Formula; Symmetry; System; Method; Remark; Result
NaFeGe2O6; C2/c; neutral O vacancy (2-fold site), 40-atom cell; r2SCAN; not the ground state; "M_tot per cell 20 μB; largest atomic spin magnetic moment 4.050 μB"
WReSe₂S₂; -; nanosheet; PBEsol; -; ΔHf -0.50 eV per atom
BaSrSnTe3; C2; -; HSE06; -; mixing enthalpy with respect to C2/c Ba₂SnTe₃ and C2/c Sr₂SnTe₃ 10.34 meV atom⁻¹
TiNb₂Sb; P4₂/mmc; Pb_Sb, 1-in-8 replacement; r2SCAN; -; "lattice constant a 5.259 angstrom; lattice parameter c 5.282 angstrom; average distance from the dopant site to its 12 nearest neighbors 2.984 angstrom; atomic volume change ΔΩ/Ω0 0.561 %"
InCdGaF₆; P312; neutral Fᵢ, 27-atom supercell; DD-RSH-CAM; -; "computed highest occupied to lowest unoccupied eigenvalue gap 3.558 eV; M_tot per cell 1 μB; largest atomic spin magnetic moment 0.241 μB"
CaPdAlSi₂; I4̄m2; Ga_Si, 1-in-18 replacement; PBEsol; -; energy of substitution 0.03 eV
CsVP₂S₇; C2; -; r2SCAN; -; "computed largest Eg near the Fermi energy 0.736 eV; computed highest occupied to lowest unoccupied eigenvalue gap 0.736 eV"
NaInSe₂(112̄0); R3̄m; 7.9 Å thick layer; PBE0@PBE; -; computed E_gap 3.31 eV